DFT results

La$_{3}$Ga$_{2}$Ge$_{2}$ [C2/m] by r2SCAN => 5d-projected electron count per La site in the occupied bands 2.1, DOS-weighted average of E − E$_{F}$ over occupied La 5d states -1.86 eV, 4f-projected electron count per La site in the occupied bands 0.1, DOS-weighted average of E − E$_{F}$ over occupied La 4f states -1.29 eV, 4s-projected electron count per Ga site in the occupied bands 1.0, DOS-weighted average of E − E$_{F}$ over occupied Ga 4s states -6.75 eV
rock-salt NaBr by r2SCAN+rVV10 => 4p-projected electron count per Br site in the occupied bands 5.7, occupied Br 4p band center relative to the valence band maximum -0.90 eV
Y$_{2}$GaSn$_{2}$ [C2/m] by r2SCAN => 4d-projected electron count per Y site in the occupied bands 2.1, DOS-weighted average of E − E$_{F}$ over occupied Y 4d states -2.14 eV, 4s-projected electron count per Ga site in the occupied bands 1.1, DOS-weighted average of E − E$_{F}$ over occupied Ga 4s states -7.07 eV, 4p-projected electron count per Ga site in the occupied bands 2.2, DOS-weighted average of E − E$_{F}$ over occupied Ga 4p states -3.44 eV
Y$_{5}$RhIn$_{4}$ [P4/mmm] by r2SCAN => 4d-projected electron count per Y site in the occupied bands 2.1, DOS-weighted average of E − E$_{F}$ over occupied Y 4d states -2.05 eV, 4d-projected electron count per Rh site in the occupied bands 8.4, DOS-weighted average of E − E$_{F}$ over occupied Rh 4d states -2.50 eV, 5s-projected electron count per In site in the occupied bands 1.2, DOS-weighted average of E − E$_{F}$ over occupied In 5s states -5.82 eV
Sr$_{2}$InNbO$_{6}$ [C2/m] by r2SCAN => 5s-projected electron count per In site in the occupied bands 0.5, occupied In 5s band center relative to the valence band maximum -5.09 eV, 5p-projected electron count per In site in the occupied bands 0.7, occupied In 5p band center relative to the valence band maximum -3.12 eV, 4d-projected electron count per Nb site in the occupied bands 2.6, occupied Nb 4d band center relative to the valence band maximum -3.23 eV
LaNi2Zn3 [P6/mmm] by r2SCAN => 5d-projected electron count per La site in the occupied bands 2.8, DOS-weighted average of E − E$_{F}$ over occupied La 5d states -2.38 eV, 4f-projected electron count per La site in the occupied bands 0.2, DOS-weighted average of E − E$_{F}$ over occupied La 4f states -1.75 eV, 3d-projected electron count per Ni site in the occupied bands 9.0, DOS-weighted average of E − E$_{F}$ over occupied Ni 3d states -1.67 eV
C$_{17}$H$_{12}$ClNO [P$\bar{1}$] by r2SCAN+rVV10 => 2p-projected electron count per C site in the occupied bands 2.8, occupied C 2p band center relative to the valence band maximum -4.94 eV, 1s-projected electron count per H site in the occupied bands 0.7, occupied H 1s band center relative to the valence band maximum -6.09 eV, 2p-projected electron count per O site in the occupied bands 4.7, occupied O 2p band center relative to the valence band maximum -3.44 eV
Pd6ZnAl5 [Immm] by r2SCAN => 4d-projected electron count per Pd site in the occupied bands 9.4, DOS-weighted average of E − E$_{F}$ over occupied Pd 4d states -3.99 eV, 3d-projected electron count per Zn site in the occupied bands 10, DOS-weighted average of E − E$_{F}$ over occupied Zn 3d states -7.71 eV, 3p-projected electron count per Al site in the occupied bands 2.2, DOS-weighted average of E − E$_{F}$ over occupied Al 3p states -4.24 eV